DFT results

Tl2MnBr5 [Cm] by r²SCAN+U+rVV10 shifted to the HSE06 gap => long-wavelength index of refraction 2.48, electronic contribution to the dielectric constant 6.16, index of refraction at 589 nm 1.67, birefringence in the long-wavelength limit 0.514, 589 nm birefringence 0.331, photon energy at which the direct absorption coefficient reaches 1 μm⁻¹ 1.33 eV
triclinic C12H32Se2Si4 [P-1] by r²SCAN+rVV10 shifted to the HSE06 gap => long-wavelength index of refraction 1.70, electronic contribution to the dielectric constant 2.90, index of refraction at 589 nm 1.73, birefringence in the long-wavelength limit 0.079, 589 nm birefringence 0.085, Abbe number (ν_d) 38
orthorhombic K2HfSe3 [Cmcm] by r²SCAN+rVV10 shifted to the HSE06 gap => long-wavelength index of refraction 2.21, electronic contribution to the dielectric constant 4.88, index of refraction at 589 nm 2.46, birefringence in the long-wavelength limit 0.208, 589 nm birefringence 0.540, photon energy at which the direct absorption coefficient reaches 1 μm⁻¹ 2.25 eV
BiScBr6 [C2] by r²SCAN shifted to the HSE06 gap with spin–orbit coupling => long-wavelength index of refraction 2.15, electronic contribution to the dielectric constant 4.61, index of refraction at 589 nm 2.27, birefringence in the long-wavelength limit 0.097, 589 nm birefringence 0.127, Abbe number (ν_d) 11
Y5O4(SeO3)2Br3 [C2/m] by r²SCAN shifted to the HSE06 gap => long-wavelength index of refraction 1.96, electronic contribution to the dielectric constant 3.83, index of refraction at 589 nm 2.00, birefringence in the long-wavelength limit 0.091, 589 nm birefringence 0.098, Abbe number (ν_d) 34
RbKIrF6 [P312] by r²SCAN shifted to the HSE06 gap => long-wavelength index of refraction 1.46, electronic contribution to the dielectric constant 2.13, index of refraction at 589 nm 1.48, birefringence in the long-wavelength limit 0.016, 589 nm birefringence 0.021, photon energy at which the direct absorption coefficient reaches 1 μm⁻¹ 3.32 eV
rhombohedral NaBi2PaS6 [R3] by r²SCAN+rVV10 shifted to the HSE06 gap => long-wavelength index of refraction 2.82, electronic contribution to the dielectric constant 7.94, index of refraction at 589 nm 3.16, birefringence in the long-wavelength limit 0.045, 589 nm birefringence 0.048, photon energy at which the direct absorption coefficient reaches 1 μm⁻¹ 2.66 eV
trigonal NaMgRhF6 [P-31c] by r²SCAN shifted to the HSE06 gap => long-wavelength index of refraction 1.51, electronic contribution to the dielectric constant 2.29, index of refraction at 589 nm 1.53, birefringence in the long-wavelength limit 0.045, 589 nm birefringence 0.048, Abbe number (ν_d) 56
C13H16S5 [P21] by r²SCAN+rVV10 shifted to the HSE06 gap => long-wavelength index of refraction 1.92, electronic contribution to the dielectric constant 3.68, index of refraction at 589 nm 2.02, birefringence in the long-wavelength limit 0.354, 589 nm birefringence 0.497, Abbe number (ν_d) 7.1
NaCuSc2Se4 [Cmcm] by r²SCAN shifted to the HSE06 gap => long-wavelength index of refraction 2.78, electronic contribution to the dielectric constant 7.75, index of refraction at 589 nm 3.22, birefringence in the long-wavelength limit 0.125, 589 nm birefringence 0.120, photon energy at which the direct absorption coefficient reaches 1 μm⁻¹ 1.91 eV
Na2Ga2GeS6 [Fdd2] by r²SCAN shifted to the HSE06 gap => long-wavelength index of refraction 2.12, electronic contribution to the dielectric constant 4.49, index of refraction at 589 nm 2.20, birefringence in the long-wavelength limit 0.019, 589 nm birefringence 0.022, Abbe number (ν_d) 19
hexagonal La3AlTiSe7 [P63] by r²SCAN+rVV10 shifted to the HSE06 gap => long-wavelength index of refraction 2.85, electronic contribution to the dielectric constant 8.13, index of refraction at 589 nm 2.65, birefringence in the long-wavelength limit 0.566, 589 nm birefringence 0.754, photon energy at which the direct absorption coefficient reaches 1 μm⁻¹ 1.34 eV
rhombohedral Li4Ce3YSe8 [R-3m] by r²SCAN shifted to the HSE06 gap => long-wavelength index of refraction 2.29, electronic contribution to the dielectric constant 5.25, index of refraction at 589 nm 2.40, birefringence in the long-wavelength limit 0.094, 589 nm birefringence 0.121, photon energy at which the direct absorption coefficient reaches 1 μm⁻¹ 2.52 eV
monoclinic FrAl2F7 [P2/m] by r²SCAN shifted to the HSE06 gap => long-wavelength index of refraction 1.43, electronic contribution to the dielectric constant 2.03, index of refraction at 589 nm 1.43, birefringence in the long-wavelength limit 0.021, 589 nm birefringence 0.022, Abbe number (ν_d) 110
rhombohedral Cs2KCu3P2 [R-3m] by r²SCAN+rVV10 shifted to the HSE06 gap => long-wavelength index of refraction 2.53, electronic contribution to the dielectric constant 6.38, index of refraction at 589 nm 2.99, birefringence in the long-wavelength limit 0.160, 589 nm birefringence 0.367, photon energy at which the direct absorption coefficient reaches 1 μm⁻¹ 2.17 eV
triclinic PbBiF5 [P1] by r²SCAN shifted to the HSE06 gap with spin–orbit coupling => long-wavelength index of refraction 1.87, electronic contribution to the dielectric constant 3.48, index of refraction at 589 nm 1.90, birefringence in the long-wavelength limit 0.035, 589 nm birefringence 0.040, Abbe number (ν_d) 32